Within DFT (r2SCAN), the (103) surface of YPt5Al2 (I4/mmm) (ending in Al over Pt) is found to have a work function Φ of 4.60 eV.
Within DFT (r2SCAN), a (10-11) slab of rhombohedral ordered Hf0.25Zr0.75N (R-3m) (terminated by N over Zr, N and Zr) is found to have a work function Φ of 4.04 eV.